{"compound": "GeS2", "space_group": "P4_2/nmc", "system": "Li-on-Ge substitution, substituted fraction x = 1/8", "method": "r2SCAN+D3(BJ)", "remark": "doubtful", "extinction coefficient κ (λ = 589 nm)": 0.197, "extinction coefficient κ (λ = 193 nm)": 1.867}
{"compound": "SeTe7Zn8", "space_group": "Pmm2", "method": "DFT-HSE06", "remark": "doubtful", "extinction coefficient κ (λ = 589 nm)": 0.015, "extinction coefficient κ (λ = 193 nm)": 2.197}
{"compound": "cubic O2Sn", "space_group": "Pa-3", "method": "DFT-PBEsol", "remark": "doubtful", "extinction coefficient κ (λ = 589 nm)": 0.237}
{"compound": "AsAu4CsPRb", "space_group": "F222", "method": "r2SCAN+rVV10", "remark": "doubtful", "extinction coefficient κ (λ = 589 nm)": 1.977}